Task: estimate the HSE06 result for the (111) face of L12 Rh3Ta (6.7 Å thick film) (remark: doubtful: it includes the strain energy of another functional's geometry).
Answer: γ_surf 2.76 J m-2

Task: estimate the PET-OMat-S (machine-learned potential) result for the (110) face of tetragonal Fe4MnNi5 (P4/m, no. 83) (3.9 Å thick film).
Answer: γ_surf 2.51 J m-2

Q: What does r²SCAN give for the (110) face of tetragonal CaLa2Zn (P4mm, no. 99) (5.2 Å thick film)?
A: The γ_surf is 0.66 J m-2.

Q: What does r²SCAN give for the (010) face of monoclinic ordered InP0.25As0.75 (Cm, no. 8) (6.4 Å thick film)?
A: The γ_surf is 0.64 J m-2.

Q: What does HSE06 give for the (100) face of tetragonal Ge2PdSrZn (I-4m2, no. 119) (4.3 Å thick film) (remark: doubtful: it includes the strain energy of another functional's geometry)?
A: The γ_surf is 0.90 J m-2.

Q: What does BEEF-vdW give for the (11-20) face of trigonal Al3CuY2 (P3m1, no. 156) (4.4 Å thick film) (remark: doubtful: it includes the strain energy of another functional's geometry)?
A: The γ_surf is 1.39 J m-2.

Q: What does PBEsol give for the (100) face of orthorhombic BeCdSe2 (Pmn21, no. 31) (9.7 Å thick film)?
A: The γ_surf is 0.35 J m-2.

Task: estimate the HSE06 result for the (010) face of monoclinic AlB2Ga2P5 (Cm, no. 8) (3.5 Å thick film).
Answer: γ_surf 0.70 J m-2